* otherwise H-saturated Si(111), reaction SiH3Cl(g) → SiH2Cl* + H* (dissociative adsorption) at two neighbouring top atoms (bare Si and bare Si), A = 1.15 nm² per surface cell: transition-state theory on RPBE//r2SCAN+rVV10 (remark: r2SCAN+rVV10 missed its lab check on barriers) common logarithm of the barrier-crossing frequency per free site, in s⁻¹, from the gas at 1 Torr and 400 °C 1.0, common logarithm of the barrier-crossing frequency per free site, in s⁻¹, from the gas at 1 Torr and 600 °C 1.4, common logarithm of the barrier-crossing frequency per free site, in s⁻¹, from the gas at 1 Torr and 800 °C 1.7, common logarithm of the barrier-crossing frequency per free site, in s⁻¹, from the gas at 1 Torr and 1000 °C 2.0
* α-quartz SiO2(0001) with 9.7 geminal silanols per nm², etch step (*O)Si(OH)3 + H2O(g) → *OH + Si(OH)4(g) (H2O breaking the last Si-O back bond; once the site has reacted with 1 H2O), 1.44 nm² cell: transition-state theory on HSE06-D3(BJ)//r2SCAN+rVV10 (remark: r2SCAN+rVV10 missed its lab check on barriers; a higher saddle may lie on the way; the products lie above the transition state) log10 of the elementary-step rate per free surface site in s⁻¹ from the gas at p = 1 Torr and T = 25 °C -13.7, log10 of the elementary-step rate per free surface site in s⁻¹ from the gas at p = 1 Torr and T = 250 °C -7.3, log10 of the elementary-step rate per free surface site in s⁻¹ from the gas at p = 1 Torr and T = 600 °C -3.8, common logarithm of the rate coefficient in s⁻¹ for crossing the barrier from the adsorbed state at 25 °C -12.6, common logarithm of the rate coefficient in s⁻¹ for crossing the barrier from the adsorbed state at 250 °C -2.0, common logarithm of the rate coefficient in s⁻¹ for crossing the barrier from the adsorbed state at 600 °C 3.6
* Si0.5Ge0.5(100)-2×1 with one F saturating the dangling bond of each dimer atom, etch step (*Ge)(*Si)SiF2 + HF(g) → (*Ge)SiF3 + *SiH (HF breaking the Si-Si back bond; once the site has reacted with 1 F2), at the Si that starts bonded to F at 1.59, F at 1.59, Si at 2.34 and Ge at 2.38 Å, whose 2.34 Å bond breaks, 1.22 nm² cell: transition-state theory on HSE06-D3(BJ)//r2SCAN+rVV10 with a ωB97M-V cluster correction (remark: r2SCAN+rVV10 missed its lab check on barriers; one random arrangement of the alloy) log10 of the elementary-step rate per free surface site in s⁻¹ from the gas at p = 1 Torr and T = 25 °C -17.8, log10 of the elementary-step rate per free surface site in s⁻¹ from the gas at p = 1 Torr and T = 250 °C -9.2, log10 of the elementary-step rate per free surface site in s⁻¹ from the gas at p = 1 Torr and T = 600 °C -4.5, common logarithm of the rate coefficient in s⁻¹ for crossing the barrier from the adsorbed state at 25 °C -14.2, common logarithm of the rate coefficient in s⁻¹ for crossing the barrier from the adsorbed state at 250 °C -2.9, common logarithm of the rate coefficient in s⁻¹ for crossing the barrier from the adsorbed state at 600 °C 3.2
* β-Si3N4(0001) surface with 6.0 OH groups and 6.0 NH groups per nm², etch step (*N)SiF3 + HF(g) → *NH + SiF4(g) (HF breaking the last Si-N back bond; once the site has reacted with 2 HF), simulation cell of 1.50 nm²: transition-state theory on HSE06-D3(BJ)//r2SCAN+rVV10 with a CCSD(T) cluster correction (remark: r2SCAN+rVV10 missed its lab check on barriers; a higher saddle may lie on the way; the reference surface relaxed to a lower form; the surface is metastable, as it has a lower form) log10 of the elementary-step rate per free surface site in s⁻¹ from the gas at p = 1 Torr and T = 25 °C -8.5, log10 of the elementary-step rate per free surface site in s⁻¹ from the gas at p = 1 Torr and T = 250 °C -4.1, log10 of the elementary-step rate per free surface site in s⁻¹ from the gas at p = 1 Torr and T = 600 °C -1.7, common logarithm of the rate coefficient in s⁻¹ for crossing the barrier from the adsorbed state at 25 °C -7.9, common logarithm of the rate coefficient in s⁻¹ for crossing the barrier from the adsorbed state at 250 °C 0.6, common logarithm of the rate coefficient in s⁻¹ for crossing the barrier from the adsorbed state at 600 °C 5.0
* clean (10-10)-oriented GaN surface, reaction NH2N(CH3)2(g) → NH2* + N(CH3)2* (dissociative adsorption; NH2 goes to the N atom and N(CH3)2 to the Ga atom) at two top atoms that surface each other across a trough (bare Ga and bare N), A = 1.32 nm² per surface cell: transition-state theory on ωB97M-V//r2SCAN+rVV10 (remark: r2SCAN+rVV10 missed its lab check on barriers) common logarithm of the barrier-crossing frequency per free site, in s⁻¹, from the gas at 1 Torr and 700 °C -3.0, common logarithm of the barrier-crossing frequency per free site, in s⁻¹, from the gas at 1 Torr and 900 °C -2.1, common logarithm of the barrier-crossing frequency per free site, in s⁻¹, from the gas at 1 Torr and 1100 °C -1.5, log10 of the rate coefficient in s⁻¹ for crossing the barrier out of the adsorbed state at 700 °C -1.1, log10 of the rate coefficient in s⁻¹ for crossing the barrier out of the adsorbed state at 900 °C 1.7, log10 of the rate coefficient in s⁻¹ for crossing the barrier out of the adsorbed state at 1100 °C 3.6
* fluorine-terminated bixbyite-type In2O3(111) with a F surface density of 3.4 nm⁻², ligand transfer F* + SiHCl(CH3)2 → H* + SiFCl(CH3)2, which hands H to a top In atom (originally bonded to 3 O and 3 F), surface area of 1.78 nm² per cell: transition-state theory on ωB97M-V//r2SCAN+rVV10 (remark: r2SCAN+rVV10 missed its lab check on barriers) log10 of the gas-surface reaction rate per open site in s⁻¹ at 1 Torr and 150 °C, gas phase as the initial state -5.6, log10 of the gas-surface reaction rate per open site in s⁻¹ at 1 Torr and 250 °C, gas phase as the initial state -4.4, log10 of the gas-surface reaction rate per open site in s⁻¹ at 1 Torr and 350 °C, gas phase as the initial state -3.6, log10 of the unimolecular rate constant in s⁻¹ at 150 °C, adsorbed state to transition state 1.0, log10 of the unimolecular rate constant in s⁻¹ at 250 °C, adsorbed state to transition state 3.2, log10 of the unimolecular rate constant in s⁻¹ at 350 °C, adsorbed state to transition state 4.6
* Ge(100)-(2×1), with one H on each dimer atom, etch step (*Ge)2(*GeH)GeH + HCl(g) → (*Ge)2GeHCl + *GeH2 (HCl breaking the Ge-Ge dimer bond), 1.28 nm² cell: transition-state theory on r2SCAN+rVV10 (remark: this method missed its lab check on barriers; a lower path may exist) log10 of the elementary-step rate per free surface site in s⁻¹ from the gas at p = 1 Torr and T = 25 °C -16.5, log10 of the elementary-step rate per free surface site in s⁻¹ from the gas at p = 1 Torr and T = 250 °C -8.0, log10 of the elementary-step rate per free surface site in s⁻¹ from the gas at p = 1 Torr and T = 600 °C -3.3, common logarithm of the rate coefficient in s⁻¹ for crossing the barrier from the adsorbed state at 25 °C -10.1, common logarithm of the rate coefficient in s⁻¹ for crossing the barrier from the adsorbed state at 250 °C -0.8